Calculated properties

formula, system, theory, remark, transition-state energy relative to the gas-phase reactant [eV]
dissociation of adsorbed (CH₃)₂NNH₂ into adsorbed N(CH₃)₂ and adsorbed NH₂ on Ru(0001) bearing 2.5 acetylacetonate ligands per nm², "1.59 nm² cell, acac: acetylacetonate", RPBE//rev-vdW-DF2, any barrier to entering the layer is left out, 0.51